PET-OMat-S+D3(BJ) (machine-learned potential) run on Cs₄Au₂PBi in Amm2 finished: energy of formation = -0.4 eV/atom
PBEsol run on BeHgGe₂As₄ in Aem2 finished: energy relative to the I-42m order = 12.21 meV/atom
PET-MAD-S 1.6 (machine-learned potential) run on NbSi₂O₆ in P-31m, uniaxial strain ε = -0.75% along [0001] finished: energy relative to the unstrained cell = 0.438 meV/atom, uniaxial stress, positive in tension = -2.176 GPa
PBEsol+DMFT run on Sc₄FeCu₃ in Pmmm finished: largest lasting moment of a d shell in the paramagnet = 0.259 μB, largest instantaneous moment of a d shell = 1.689 μB, mass enhancement of the quasiparticles = 1.087
r²SCAN run on Sr3Cu2Sn2 in Immm finished: density of states within about 0.2 eV of the Fermi level = 0.545 states/eV per atom
HSE06+BSE run on ScHI₂ in R3m finished: binding energy of the lowest direct exciton = 0.421 eV, energy of the lowest bright exciton = 2.873 eV, refractive index at 589 nm with excitons = 2.924
r²SCAN run on CoPtAs in P4/nmm finished: density of states within about 0.2 eV of the Fermi level = 0.277 states/eV per atom
LDA run on Ga₂Al₅P₇ in R3m (remark: doubtful: it includes the strain energy of another functional's geometry) finished: energy of formation = -0.5 eV/atom